Formula & Space group & Functional & Weighted hole mobility μ(m*$_{DOS}$/m$_e$)^(3/2) [cm2/V·s] & Hole mobility perpendicular to the c axis in a tetragonal, trigonal or hexagonal crystal [cm2/V·s] \\
\hline
ilmenite NaSbO3 & R-3 & PBEsol, with HSE06's band energies & 53 & 0.0 \\
rhombohedral Rb$_3$Ag$_3$P$_2$ (rubidium silver phosphide) & R$\bar{3}$m & PBEsol, with HSE06's band energies & 23 & 8 \\
tetragonal AgMg$_2$AlTe$_4$ (silver magnesium aluminum telluride) & I$\bar{4}$2m & PBEsol, with HSE06's band energies & 48 & 62 \\
chalcopyrite NaPN2 & I-42d & PBEsol, with HSE06's band energies & 99 & 5 \\
tetragonal MgAl$_2$Te$_4$ (magnesium aluminum telluride) & I$\bar{4}$ & PBEsol, with HSE06's band energies & 87 & 50 \\
trigonal Ag$_2$GaAlO$_4$ (silver gallium aluminum oxide) & P$\bar{3}$m1 & PBEsol, with HSE06's band energies & 380 & 11 \\
tetragonal Ag$_4$HfTe$_4$ (silver hafnium telluride) & I$\bar{4}$2m & PBEsol, with HSE06's band energies & 120 & 110 \\
ZnBeO2 & I-42d & PBEsol, with HSE06's band energies & 40 & 13 \\
hexagonal N2 Se1 Zr2 & P6$_3$/mmc & PBEsol, with HSE06's band energies & 84 & 180 \\
defect chalcopyrite CdGa2Se4 & I-4 & PBEsol, with HSE06's band energies & 26 & 52 \\
rhombohedral Rb$_3$Au$_3$As$_2$ (rubidium gold arsenide) & R$\bar{3}$m & PBEsol, with HSE06's band energies & 41 & 7 \\
tetragonal MgBeTe$_2$ (magnesium beryllium telluride) & I$\bar{4}$2d & PBEsol, with HSE06's band energies & 58 & 100 \\
tetragonal Se2 Si1 & P4$_2$/nmc & PBEsol, with HSE06's band energies & 200 & 28 \\
rhombohedral Sn$_2$O$_3$ (tin oxide) & R$\bar{3}$ & PBEsol, with HSE06's band energies & 42 & 57 \\
chalcopyrite CuAlTe$_2$ & - & PBEsol, with HSE06's band energies & 120 & 310 \\
tetragonal Cd$_2$SnSe$_4$ (cadmium tin selenide) & I$\bar{4}$ & PBEsol, with HSE06's band energies & 28 & 76 \\
tetragonal S2 Si1 & P4$_2$/nmc & PBEsol, with HSE06's band energies & 220 & 25 \\
chalcopyrite MgSiP2 & I-42d & PBEsol, with HSE06's band energies & 85 & 220 \\
chalcopyrite BeGeP$_2$ & - & PBEsol, with HSE06's band energies & 210 & 430 \\
rhombohedral In$_3$AlO$_6$ (indium aluminum oxide) & R$\bar{3}$ & PBEsol, with HSE06's band energies & 110 & 2 \\